First-principles data

r²SCAN run on Nb₅Ge₃ (space group I4/mcm) finished: elastic constant (C11) = 370 GPa, elastic constant (C12) = 121 GPa, elastic constant (C13) = 104 GPa, elastic constant (C33) = 317 GPa, elastic constant (C44) = 84.4 GPa, elastic constant (C66) = 109 GPa